First-principles data

PW6B95-D3(BJ)//ωB97X-D3(BJ) run on addition MoO₂I₂(g) + HCHO(g) → Mo(HCOO)(OH)I₂(g) (remark: not checked against measurements) finished: 298 K reaction enthalpy = -54.9 kJ/mol
r2SCAN+rVV10 run on a shorted capacitor of polar (Pca21) Hf0.5Zr0.5O2 (111) between Ru(0001) electrodes, 6 cation planes thick, ordered alloy, hcp Ru strained to fit the film, abrupt single-domain model, polarization counted from cubic fluorite, with 1/4 O added for each outermost cation at its top interface, polarized away from the top interface, at the interface that the polarization points toward (remark: not checked against measurements) finished: interfacial separation (outermost film cations to first electrode plane) = 2.80 angstrom, buckling Δz of the first electrode plane = 0.17 angstrom, electrode Bader charge (half nearest the interface) = -0.74 e/nm², mean Bader charge q_Bader of the film's outermost O = -1.27 e, maximum vertical offset Δz of the film's O from its outermost cations (positive toward the electrode) = 0.79 angstrom
rev-vdW-DF2 run on Ru(tmm)(CO)2 adsorbed on Ru(0001) precovered with 9.8 O per nm², 1.02 nm² cell, tmm: trimethylenemethane finished: sum of net atomic Bader charges over the adsorbate = 0.08 e, change in surface work function after adsorption = -1.02 eV, upper end of the adsorbate's harmonic vibrational spectrum = 3159 cm^-1
scalar-relativistic r2SCAN run on isolated Be⁰–Be⁰ atom pair, lowest electronic state found, spin-unrestricted finished: expectation value of S² at a separation of 0.05 Å = 2.01, expectation value of S² at a separation of 0.07 Å = 2.01, expectation value of S² at a separation of 0.1 Å = 2.01, expectation value of S² at a separation of 0.125 Å = 2.01, expectation value of S² at a separation of 0.15 Å = 2.01, expectation value of S² at a separation of 0.2 Å = 2.01